Computed values

r2SCAN gives AgCl6IrTl2 [P-3m1] (with the lattice vectors of Cs2AgIrCl6) a calculated band gap of 2.13 eV.